Calculated properties

Sc2O3 (space group C2/m), (100) surface, 22.6 Å film | PBE | electron affinity χ 2.55 eV
zinc-blende GaN (space group F-43m), (110) surface, 7.9 Å film | LDA | electron affinity χ 4.52 eV; vs experiment: GaN (wurtzite, P63mc): electron affinity = 4.2 eV
Sr2NF, (11-20) film, about 8 Å thick ({110} on the underlying cubic axes), with H for the outermost F | PBEsol | electron affinity χ 1.45 eV
wurtzite aluminum phosphide, (10-10) slab, 6.7 Å film | MS2 | electron affinity χ 3.84 eV
chalcopyrite AgInSe2 (space group I-42d), (110) surface, 6.6 Å film | HSE06 | electron affinity χ 4.07 eV
AlGaMgO₄ (space group R3m, rhombohedral), (11-20) slab, 4.7 Å film | PBEsol | electron affinity χ 3.70 eV
ordered GaP₀.₈Sb₀.₂ (space group I-4m2, tetragonal), (100) slab, 7.9 Å film | PBEsol | electron affinity χ 4.17 eV
Si3Ge2Sn (space group P3m1), (11-20) surface, 8.1 Å film, hydrogen-capped | r2SCAN | electron affinity χ 3.29 eV
chalcopyrite zinc germanium phosphide (space group I-42d, tetragonal), (110) slab, 7.8 Å film | HSE03 | electron affinity χ 4.48 eV; vs experiment: ZnGeP2 (I-42d): electron affinity = 3.58 eV
CdZnCl4 (space group P2/m), sheet, 1 layer | PBE+D3(BJ) | electron affinity χ 3.76 eV
cristobalite-like GeSe2 (space group I-42d), (110) surface, 6.1 Å film | PBE | electron affinity χ 3.89 eV
hexagonal-diamond Ge (space group P63/mmc), (11-20) surface, 6.0 Å film, hydrogen-capped | PBEsol+D3(BJ) | electron affinity χ 2.73 eV
γ-gallium selenide (space group R3m, rhombohedral), 2D sheet, 4 layers | PBE+D3(BJ) (remark: doubtful) | electron affinity χ 4.11 eV; vs experiment: GaSe (phase not stated): electron affinity = 3.35 eV
Al₂NP (space group R3m, rhombohedral), (11-20) slab, 7.0 Å film | vdW-DF | electron affinity χ 3.84 eV
Zn₂PBr (space group R3m, rhombohedral), 2D sheet, 3 layers | PBE+D2 (remark: doubtful) | electron affinity χ 4.11 eV
cesium oxide (Cs₂O) (space group R-3m, rhombohedral), (11-20) slab, 8.5 Å film | PBE0@PBE | electron affinity χ 0.95 eV; vs experiment: Cs2O (R-3m): electron affinity = 0.6 eV
rock-salt ZnO (space group Fm-3m), (001) surface, 6.4 Å film | PBE+D3(BJ) | electron affinity χ 4.27 eV; vs experiment: ZnO (P63mc): electron affinity = 4.2 eV (approximate value)
TiSSe (space group P6₃mc, hexagonal), 2D sheet, 2 layers | PBEsol (remark: doubtful) | electron affinity χ 5.79 eV
GeSSe (space group P3m1, trigonal), 2D sheet, 1 layer | LDA (remark: doubtful) | electron affinity χ 6.20 eV
In₃Ga₂PAs₄ (space group Imm2, orthorhombic), (100) slab, 4.2 Å film | PBE | electron affinity χ 3.89 eV
CaMg₂I₆ (space group C2/m, monoclinic), 2D sheet, 2 layers | HSE03 | electron affinity χ 2.53 eV
ordered Sb₂S₁.₅Te₁.₅ (space group Cm, monoclinic), 2D sheet, 2 layers | r2SCAN+D3(BJ)-ATM (remark: doubtful) | electron affinity χ 5.48 eV
Sn₂GeSeTe₂ (space group P3m1, trigonal), (11-20) slab, 8.7 Å film | SCAN | electron affinity χ 4.05 eV
titanium diselenide (TiSe₂), Zr_Ti center in a sheet, 1 in 12 | PBE | electron affinity χ 5.33 eV
zinc-blende InP (space group F-43m), (110) surface, 6.2 Å film | PBEsol | electron affinity χ 4.70 eV; vs experiment: electron affinity = 4.38 eV (single crystal, (110) face, photoelectric threshold minus gap)
LuNaSSe (space group I4₁md, tetragonal), (110) slab, 11.9 Å film | HSE06@PBE | electron affinity χ 2.36 eV
K₄HfCS₆ (space group Imm2, orthorhombic), (010) slab, 17.0 Å film | r2SCAN | electron affinity χ 2.83 eV
La₂GaAlO₆ (space group I4/m, tetragonal), (100) slab, 8.1 Å film | PBEsol | electron affinity χ 2.95 eV
SnCO₄ (space group I-4, tetragonal), (100) slab, 7.3 Å film | PBE | electron affinity χ 5.56 eV
ordered InAs₀.₂Sb₀.₈ (space group I-4m2, tetragonal), (100) slab, 9.3 Å film | PBE | electron affinity χ 4.02 eV
SiO2, (0001) film, about 13 Å thick, with Se for the outermost O | HSE06@PBE | electron affinity χ 3.55 eV
ordered PbS₀.₅Se₀.₅ (space group P4/mmm, tetragonal), (110) slab, 12.0 Å film | r2SCAN | electron affinity χ 3.07 eV